When zinc monosulfide [P6$_3$/mmc, no. 194] is calculated with MS2 (remark: doubtful: it includes the strain energy of another functional's geometry), the ΔE relative to the WZ phase is 304.3 meV/atom. When zinc-blende cadmium monoxide is calculated with DFT (LDA) (remark: doubtful: it includes the strain energy of another functional's geometry), the ΔE relative to the WZ phase is 12.06 meV/atom.